Computed values

Compound & Symmetry & Case & Functional & Remark & ΔE_sub [eV] \\
\hline
hexagonal NiCu & P-6m2, hexagonal & substitutional platinum on the nickel site (Pt_Ni), substitution level 1/18 & PET-OMat-S (machine-learned potential) & - & -0.45 \\
trigonal Ga₂AlP₂As & P3m1, trigonal & substitutional selenium on the arsenic site (Se_As), substitution level 1/4 & PBEsol+D3 & doubtful: it includes the strain energy of another functional's geometry & 0.26 \\
rhombohedral ordered Cd₀.₅Zn₀.₅S & R3m, rhombohedral & substitutional gold on the zinc site (Au_Zn), substitution level 1/7 & LDA & doubtful: it includes the strain energy of another functional's geometry & 2.55 \\
cubic ordered CdSe₀.₇₅S₀.₂₅ & P-43m, cubic & substitutional gallium on the cadmium site (Ga_Cd), substitution level 1/16 & PBEsol & doubtful & 0.60 \\